{"formula": "monoclinic ordered Sc₀.₅In₀.₅N", "sg": "C2/m, monoclinic", "xc": "BLYP", "remark": "doubtful: it includes the strain energy of another functional's geometry", "formation energy [eV per atom]": -0.87}
{"formula": "tetragonal K₂SCl₄IBr", "sg": "I4, tetragonal", "xc": "DFT-LDA", "remark": "doubtful: it includes the strain energy of another functional's geometry", "formation energy [eV per atom]": -1.16}
{"formula": "zinc-blende Si₀.₅Ge₀.₅", "case": "(110) in-plane biaxial strain of +2%, no out-of-plane cell relaxation", "xc": "SOGGA11-X", "calculated smallest direct gap [eV]": 3.576}
{"formula": "triclinic NaGe₂H₃O₅", "sg": "P1, triclinic", "xc": "HSE06 hybrid DFT", "lowest optical phonon at the zone centre (negative if imaginary) [cm⁻¹]": 41.38}
{"formula": "tetragonal PoAlGaS₄", "sg": "I-4, tetragonal", "xc": "optB88-vdW", "bulk modulus [GPa]": 28}
{"formula": "kesterite Li₂CuPS₄", "xc": "DFT (PBEsol)", "calculated band gap [eV]": 2.10}
{"formula": "hexagonal LaPdSi", "sg": "P-6m2, hexagonal", "case": "uniaxial strain ∥ [1-100]: -2.4%", "xc": "DFT (PBEsol)", "remark": "without LO-TO splitting", "highest zone-center phonon [cm⁻¹]": 322}
{"formula": "LiBaGaSb2", "sg": "I-4m2", "xc": "DFT (PBEsol)", "remark": "without LO-TO splitting", "highest zone-center phonon [cm⁻¹]": 320}